Calculated properties

We ran WC on WMoGe2Si2 [Cm, no. 8] and found that its near-Fermi-level density of states (DOS, window half-width ≈ 0.2 eV) is 0.147 states/eV per atom. When MoPt2 [Immm, no. 71] ((100) in-plane biaxial strain of +1.6%, no out-of-plane cell relaxation) is calculated with HSE06, the near-Fermi-level density of states (DOS, window half-width ≈ 0.2 eV) is 0.503 states/eV per atom, the ⟨v_F⟩ is 6.336 10⁵ m/s, the strain energy per atom is 16.75 meV/atom and the average in-plane normal stress (+ tensile, − compressive) is 10.76 GPa. When Nb2Ru6B [Fm-3m, no. 225] is calculated with r²SCAN, the near-Fermi-level density of states (DOS, window half-width ≈ 0.2 eV) is 0.607 states/eV per atom. When TiSi2-type TiGe2 (-0.5% axial strain in the [001] direction) is calculated with HSE06, the near-Fermi-level density of states (DOS, window half-width ≈ 0.2 eV) is 0.267 states/eV per atom, the strain energy per atom is 0.246 meV/atom and the longitudinal stress in uniaxial tension (+) or compression (−) is -1.283 GPa. We ran LAK on Ta3NbC2N2 [Pmm2] and found that its near-Fermi-level density of states (DOS, window half-width ≈ 0.2 eV) is 0.489 states/eV per atom. When Mg5Y [P4/mmm, no. 123] is calculated with HSE06, the near-Fermi-level density of states (DOS, window half-width ≈ 0.2 eV) is 0.399 states/eV per atom. We ran r²SCAN on LaNiAl4Ge2 [R-3m, no. 166] ((0001) in-plane biaxial strain of +2%) and found that its near-Fermi-level density of states (DOS, window half-width ≈ 0.2 eV) is 0.217 states/eV per atom, its strain energy per atom is 9.253 meV/atom and its average in-plane normal stress (+ tensile, − compressive) is 3.692 GPa. When PtNi2Ga3 [P4/mmm, no. 123] is calculated with PBEsol, the near-Fermi-level density of states (DOS, window half-width ≈ 0.2 eV) is 0.453 states/eV per atom. When Ni5Al3 [Cmmm, no. 65] ((010) in-plane biaxial strain of +1%) is calculated with PBEsol, the near-Fermi-level density of states (DOS, window half-width ≈ 0.2 eV) is 0.483 states/eV per atom, the strain energy per atom is 1.783 meV/atom and the average in-plane normal stress (+ tensile, − compressive) is 2.487 GPa. We ran HLE17 on LaP2O4I [P4/mmm] and found that its near-Fermi-level density of states (DOS, window half-width ≈ 0.2 eV) is 0.332 states/eV per atom. When Li3Tl [Fm-3m, no. 225] is calculated with PBEsol, the near-Fermi-level density of states (DOS, window half-width ≈ 0.2 eV) is 0.383 states/eV per atom and the ⟨v_F⟩ is 8.593 10⁵ m/s. We ran rev-vdW-DF2 on RuSi [Immm, no. 71] and found that its near-Fermi-level density of states (DOS, window half-width ≈ 0.2 eV) is 0.435 states/eV per atom and its ⟨v_F⟩ is 4.245 10⁵ m/s.